## cleavage of EtCp from Al(N(CH3)2)2(EtCp)*, giving adsorbed Al(N(CH3)2)2* and EtCp*, on Al/Co-terminated CoAl(110)
harmonic transition-state theory on rev-vdW-DF2 results
remark: this method missed its lab check on barriers; an adsorbate's ring lies on the surface, and has nearly left its metal
log10 of the forward rate constant in s⁻¹ (200 °C): 9.2
log10 of the forward rate constant in s⁻¹ (300 °C): 10.0
log10 of the forward rate constant in s⁻¹ (400 °C): 10.6

## reaction Ru(C2H5)Cp(CO)2* + H* → RuCp(CO)2* + C2H6* on Ru(10-15) precovered with 11.8 H per nm², surface cell area 1.69 nm²
harmonic transition-state theory on optB88-vdW//rev-vdW-DF2 results
remark: the same calculation in rev-vdW-DF2 missed its lab check on clean surfaces' barriers; may be too fast, as any rise to the separated fragments isn't counted
log10 of the forward rate constant in s⁻¹ (200 °C, per site at unit coverages): 1.5
log10 of the forward rate constant in s⁻¹ (300 °C, per site at unit coverages): 3.6
log10 of the forward rate constant in s⁻¹ (400 °C, per site at unit coverages): 5.0

## reaction CH3NH2* → CH2NH2* + H* on Al-terminated D023-ZrAl3(110)
harmonic transition-state theory on RPBE//rev-vdW-DF2 results
log10 of the forward rate constant in s⁻¹ (200 °C): -3.2
log10 of the forward rate constant in s⁻¹ (300 °C): -0.4
log10 of the forward rate constant in s⁻¹ (400 °C): 1.5
log10 of the backward rate constant in s⁻¹ (300 °C, per site at unit coverages): -0.5
log10 of the reaction probability per collision from the gas (300 °C): -11.8

## the reaction CF4* → CF3* + F* on Ir(100)
harmonic transition-state theory on rev-vdW-DF2 results
remark: this method missed its lab check on barriers
log10 of the forward rate constant in s⁻¹ (200 °C): -6.9
log10 of the forward rate constant in s⁻¹ (300 °C): -3.3
log10 of the forward rate constant in s⁻¹ (400 °C): -0.8
log10 of the backward rate constant in s⁻¹ (300 °C, per site at unit coverages): -6.8
log10 of the reaction probability per collision from the gas (300 °C): -16.8

## cleavage of SiH2Cl2* into SiH2Cl* and Cl* on CsCl-structured RuSi(110) with Ru/Si termination and 12.3 preadsorbed O per nm², surface cell area 0.97 nm²
harmonic transition-state theory on r2SCAN+rVV10//rev-vdW-DF2 results
remark: the same calculation in rev-vdW-DF2 missed its lab check on clean surfaces' barriers; the surface itself rearranges; it may split as it lands; the layer has a lower arrangement that the search missed; the layer rearranges into a higher form than its reference, and a lower one may exist; the search may have missed a lower arrangement of the layer; may include a further rebuilding of the surface; only an estimate, as no saddle converged
log10 of the forward rate constant in s⁻¹ (200 °C): -8.1
log10 of the forward rate constant in s⁻¹ (300 °C): -4.6
log10 of the forward rate constant in s⁻¹ (400 °C): -2.1

## the reaction MoO2(acac)2* → MoO(acac)2* + O* on Mo(321) precovered with 5.4 Si per nm², 1.67 nm² cell, acac: acetylacetonate
harmonic transition-state theory on RPBE//rev-vdW-DF2 results
remark: may be too fast, as any rise to the separated fragments isn't counted
log10 of the forward rate constant in s⁻¹ (200 °C): 11.0
log10 of the forward rate constant in s⁻¹ (300 °C): 11.2
log10 of the forward rate constant in s⁻¹ (400 °C): 11.4
log10 of the reaction probability per collision from the gas (300 °C): 0.0

## dissociation of adsorbed CH3CHCH2 into CH3CHCH* and H* on Al-terminated Ni2Al3(10-11)
harmonic transition-state theory on rev-vdW-DF2 results
remark: this method missed its lab check on barriers
log10 of the forward rate constant in s⁻¹ (200 °C): 1.3
log10 of the forward rate constant in s⁻¹ (300 °C): 3.4
log10 of the forward rate constant in s⁻¹ (400 °C): 5.0
log10 of the backward rate constant in s⁻¹ (300 °C, per site at unit coverages): 5.7
log10 of the reaction probability per collision from the gas (300 °C): -0.6

## the reaction SiH3Cl* → SiH2Cl* + H* on Si-terminated tetragonal WSi2(112) precovered with 4.8 CH3 per nm², 1.24 nm² cell
harmonic transition-state theory on RPBE//rev-vdW-DF2 results
remark: the surface itself rearranges; the layer rearranges into a higher form than its reference, and a lower one may exist; the reactant is unbound in this method, so this means little
log10 of the forward rate constant in s⁻¹ (200 °C): -7.5
log10 of the forward rate constant in s⁻¹ (300 °C): -4.0
log10 of the forward rate constant in s⁻¹ (400 °C): -1.6

## dissociation of adsorbed Cu(acac)2 into Cu(CH3C(O)CHC(CH2)O)(acac)* and H* over Al-terminated θ-CuAl2(001) at a precoverage of 2.7 CH3CH(CH2)CH3 per nm², 1.83 nm² cell, acac: acetylacetonate
harmonic transition-state theory on RPBE//rev-vdW-DF2 results
remark: the surface itself rearranges; the layer rearranges into a higher form than its reference, and a lower one may exist; it may split as it lands; the search may have missed a lower arrangement of the layer; may be too fast, as any rise to the separated fragments isn't counted
log10 of the forward rate constant in s⁻¹ (200 °C): -0.8
log10 of the forward rate constant in s⁻¹ (300 °C): 1.4
log10 of the forward rate constant in s⁻¹ (400 °C): 2.9

## surface reaction SiHCl3* → SiHCl2* + Cl* on NiSi (111), Ni/Si-terminated, carrying 1.9 Cp per nm² beforehand, surface cell area 1.54 nm²
harmonic transition-state theory on r2SCAN+rVV10//rev-vdW-DF2 results
remark: the same calculation in rev-vdW-DF2 missed its lab check on clean surfaces' barriers; the surface itself rearranges; the layer rearranges into a higher form than its reference, and a lower one may exist; a lower path, on which other bonds change too, may exist; the saddle is mainly another motion than the bond's breaking
log10 of the forward rate constant in s⁻¹ (200 °C): 1.5
log10 of the forward rate constant in s⁻¹ (300 °C): 3.3
log10 of the forward rate constant in s⁻¹ (400 °C): 4.6
log10 of the backward rate constant in s⁻¹ (300 °C, per site at unit coverages): -12.2
log10 of the reaction probability per collision from the gas (300 °C, if the layer doesn't block it): -8.6

## reaction SiHCl3* → SiHCl2* + Cl* on Si-terminated IrSi(011) (axes b < a < c) precovered with 3.8 PF3 per nm², surface cell area 1.57 nm²
harmonic transition-state theory on RPBE//rev-vdW-DF2 results
remark: a lower path, on which other bonds change too, may exist; may be too fast, as any rise to the separated fragments isn't counted; the reactant is unbound in this method, so this means little
log10 of the forward rate constant in s⁻¹ (200 °C): -11.3
log10 of the forward rate constant in s⁻¹ (300 °C): -7.3
log10 of the forward rate constant in s⁻¹ (400 °C): -4.4

## MoOCl4* + Si* → MoOCl3* + SiCl* on Si-terminated tetragonal MoSi2(112) with a Si precoverage of 16.9 per nm², surface cell area 1.24 nm²
harmonic transition-state theory on rev-vdW-DF2 results
remark: this method missed its lab check on clean surfaces' barriers; the surface itself rearranges; the layer rearranges into a lower form than its reference; the layer has a lower arrangement that the search missed; the barrier may be too high, as the path starts above the reactants' lowest state; the barrier may be too low, as DFT didn't follow the whole path; DFT didn't follow the whole path; may be too fast, as any rise to the separated fragments isn't counted
log10 of the forward rate constant in s⁻¹ (200 °C, per site at unit coverages): -0.3
log10 of the forward rate constant in s⁻¹ (300 °C, per site at unit coverages): 2.2
log10 of the forward rate constant in s⁻¹ (400 °C, per site at unit coverages): 3.9